DFT results

crystal & space group & case & theory & remark & surface energy γ [J/m²] \\
\hline
Fe$_{4}$Rh$_{5}$Zn(110) surface & P4/mmm & 6.3 Å film & PET-OMat-S (machine-learned potential) & - & 1.90 \\
InAlAsSb & Pmn21 & (100) surface, 6.5 Å film & GGA-PBEsol & - & 0.55 \\
V3Mo2Ru & P4/mmm & (110) surface, 6.4 Å film & MS0 & doubtful: it includes the strain energy of another functional's geometry & 3.11 \\
CsCl-type LaTl(110) surface & - & 8.3 Å film & PET-OMAD-S (machine-learned potential) & - & 0.61 \\
Mg$_{2}$SSe(100) surface & Pmmn & 3.8 Å film & LDA & doubtful: it includes the strain energy of another functional's geometry & 0.88 \\
K$_{5}$CuSb$_{2}$(10-10) surface & R-3m & 5.1 Å film & r²SCAN & - & 0.31 \\
TaW$_{4}$Mo$_{4}$(100) surface & I4/mmm & 4.7 Å film & PET-OMat-S (machine-learned potential) & - & 3.50 \\
orthorhombic barium vanadium sulfide(110) surface & - & 23.0 Å film & HISS & doubtful: it includes the strain energy of another functional's geometry & 0.30 \\
Au$_{2}$Ag$_{3}$In$_{2}$(001) surface & C2/m & 13.1 Å film & WC & doubtful: it includes the strain energy of another functional's geometry & 0.87 \\
TaIr(001) surface & Pmma & 9.6 Å film & HSE & doubtful: it includes the strain energy of another functional's geometry & 2.46 \\
Sr8N4O & F-43m & (001) surface, 16.2 Å film & vdW-DF-cx & - & 0.76 \\
Pt$_{4}$Cu$_{5}$(100) surface & I4/mmm & 11.8 Å film & PET-OMat-S (machine-learned potential) & - & 1.85 \\
Lu$_{5}$Ir$_{2}$(110) surface & C2/c & 11.6 Å film & GGA-PBEsol & - & 1.37 \\
ZrMnPt$_{2}$(100) surface & I-4m2 & 7.8 Å film & HSE & doubtful: it includes the strain energy of another functional's geometry & 2.16 \\
NbRh5 & Cmmm & (100) surface, 3.8 Å film & PET-OMAD-S (machine-learned potential) & - & 2.56 \\
Ru2CoAl2 & I4/mmm & (001) surface, 21.1 Å film & GGA-PBEsol & - & 1.43 \\
Ba$_{2}$Al(10-10) surface & P-62m & 7.6 Å film & GGA-PBEsol & - & 0.46 \\
Sr2In3 & Fdd2 & (100) surface, 5.6 Å film & GGA-PBEsol & - & 0.69 \\
Ti$_{4}$InSbN$_{2}$(11-20) surface & P-6m2 & 6.3 Å film & r²SCAN & - & 1.50 \\
Co$_{5}$BSi$_{2}$(101) surface & I4/mcm & 5.8 Å film & SevenNet-l3i5 (machine-learned potential) & - & 1.91 \\
YNi$_{4}$GaAl$_{2}$(10-10) surface & R-3m & 3.5 Å film & GGA-PBEsol & - & 1.89 \\
BaCrO$_{4}$ (barium chromate) & Cmcm & (100) surface plane, 7.7 Å film & HSE & - & 0.20 \\
Ir$_{2}$PdGa$_{3}$(101) surface & P4/mmm & 11.2 Å film & MACE-MPA-0 (machine-learned potential) & - & 1.50 \\
AgSnSb(110) surface & F-43m & 7.1 Å film & r²SCAN & - & 0.42 \\
Pb2Sn2SeTe3 & C2/m & (010) surface, 6.7 Å film & HISS & doubtful: it includes the strain energy of another functional's geometry & 0.48 \\
δ-Al$_{3}$Ni$_{2}$(11-20) surface & - & 6.0 Å film & HSE & doubtful: it includes the strain energy of another functional's geometry & 1.85 \\
MgLaPd4In2 & R-3m & (11-20) surface, 11.3 Å film & GGA-PBEsol & - & 1.15 \\
Ba8Pt3Pd2 & C2/m & (110) surface, 15.3 Å film & HISS & doubtful: it includes the strain energy of another functional's geometry & 0.41 \\
Hf3IrAl3Si2 & P-62m & (10-10) surface, 22.7 Å film & GGA-PBEsol & - & 1.73 \\
V$_{4}$CrMn(110) surface & P4/mmm & 6.1 Å film & r²SCAN & - & 3.20 \\
ScInN$_{2}$(11-20) surface & P3m1 & 8.9 Å film & r2SCAN+D3(BJ)-ATM & doubtful: it includes the strain energy of another functional's geometry & 1.77 \\
Sr$_{2}$PtH$_{6}$(110) surface & Cmce & 10.3 Å film & LAK & doubtful: it includes the strain energy of another functional's geometry & 0.61 \\